Computed values

Crystal & Case & Theory & Remark & Result \\
\hline
a regular Si-Si bond with added H near the interface of SiO2 on Si(001) & 0.2 Å into the amorphous SiO2 from interface 2 & DFT (r2SCAN) & one site in one model; a metastable level in HSE06; the passivant doesn't stay bonded at the defect; the defect moves or rebonds away from this site; the same calculation in HSE06 missed its lab check & trap energy ET − EV for the +1/0 transition, referenced to the Si valence band 0.53 eV; trap energy ET − EV for the 0/-1 transition, referenced to the Si valence band 0.56 eV \\
interstitial H atom near the interface of a Si3N4 layer on Si(001) & 0.5 Å into Si from interface 1, 1 N bond(s) at q = +1, 1 Si bond(s) at q = -1 & DFT (r2SCAN) & one site in one model; one charge is only metastable; the H stays a proton, with its electrons on the stack's own atoms; its depth differs with its charge; the same calculation in HSE06 missed its lab check & trap energy ET − EV for the +1/0 transition, referenced to the Si valence band 0.83 eV \\